| crystal | space group | system | theory | remark | conduction band minimum below the vacuum level [eV] |
|---|---|---|---|---|---|
| BiSbTe₂Se | - | neutral antisite Se on the Te sublattice (SeTe) (site 1 of 4) in a sheet, supercell size: 20 atoms | DFT (r2SCAN) | doubtful | 4.7 |
| MgCoO₃ (101̄1) | No. 148 | film 8.1 angstroms in thickness | hybrid DFT (HSE06) | - | 3.8 |
| InAlS3 | - | P substituting for S (site 1 of 3) in a sheet, 1 in 24 | hybrid DFT (HSE06) | doubtful | 5.2 |
| FrK₂CrO₄ (100) | No. 121 | film 6.4 angstroms in thickness | hybrid DFT (HSE06) | - | 0.9 |
| ilmenite-type MgGeO3 | R-3 | (10-11) surface, 12.3 Å film | TASK | - | 1.6 |
| KInTe₂ (100) | No. 140 | film 4.3 angstroms in thickness | HISS+SOC | - | 3.1 |
| KZrSe₂F (010) | No. 11 | film 7.7 angstroms in thickness | DFT-PBEsol | - | 3.4 |
| CsSrBiBr₆ (112̄0) | No. 149 | film 3.8 angstroms in thickness | DFT-PBEsol | - | 3.9 |
| Cd3Hg2S2Te3 | Cm | (010) surface, 8.8 Å film | DFT-PBEsol | - | 4.2 |
| CdZn4Te5 | I-4 | (100) surface, 19.4 Å film | WC | - | 4.2 |
| In₂Ga₂P₃As (010) | No. 8 | film 10.1 angstroms in thickness | r2SCAN+D3(BJ) | - | 3.8 |
| Sc₄BBr₃Cl₂ (010) | No. 12 | film 7.2 angstroms in thickness | hybrid DFT (HSE06) | doubtful | 2.4 |
| NiTaO₄ (110) | No. 109 | film 7.0 angstroms in thickness | hybrid DFT (HSE06) | - | 6.9 |
| MgCdHgS3 | - | (010) film, about 8 Å thick ({100} on the underlying tetragonal axes), with Te for the outermost S | DFT-PBEsol | - | 4.0 |
| red lead (100) | No. 55 | film 6.8 angstroms in thickness | hybrid DFT (HSE06) | - | 4.0 |
| strontium hexafluorotitanate (112̄0) | No. 166 | film 7.2 angstroms in thickness | HISS | - | 3.9 |